Computed values

[r2SCAN+rVV10 on rescaled rev-vdW-DF2 geometries] Ru in place of one Co atom in the top plane of the ferromagnetic Co(0001) surface (remark: the same calculation in rev-vdW-DF2 missed its lab check on pure metals): substitution energy (Ru taken from solid Ru, Co returned to ferromagnetic solid Co) = 0.59 eV, segregation energy (from the like site 4.0 Å deep, negative if this site is favored) = -0.06 eV